monoclinic Ga₂Ba₄O (#11), V_Ga[0] center (7-fold site), 28 atoms per supercell, pure elements as reference by PBEsol -> energy of formation 1.21 eV
rhombohedral Ni₂PdSi₄ (#166) by r2SCAN -> unit-cell parameter a 3.670 angstrom, unit-cell parameter c 24.42 angstrom
(100) orthorhombic Hg₂BeTe₃ surface (#36), t_film = 6.5 Å by HSE06 -> calculated VBM–CBM gap 2.06 eV
Ga2AlAsSb2 (Pm), Mg substituting for Ga (site 1 of 4), 1 in 8 by PBEsol -> energy of substitution 0.54 eV